Q: What does ωB97X-D3(BJ) give for gaseous CoF(iPr-amd) (name: (N,N'-diisopropylacetamidinato)fluorocobalt)?
A: The Hirshfeld charge on the Co atom is 0.44 e, the Hirshfeld charge on the F atom is -0.38 e, the Hirshfeld charge on the N,N'-diisopropylacetamidinato ligand is -0.06 e, the Hirshfeld spin population on the Co atom is 2.69, the Hirshfeld spin population on the F atom is 0.10 and the Hirshfeld spin population on the N,N'-diisopropylacetamidinato ligand is 0.20.